r²SCAN+rVV10 gives wurtzite ZnO doped with 8.33% Ca on the cation sites ((0001) growth plane, +3% biaxial strain, disorder represented by a single quasi-random Zn<sub>44</sub>Ca<sub>4</sub>O<sub>48</sub> supercell) an average bond length of Ca of 2.241 angstrom.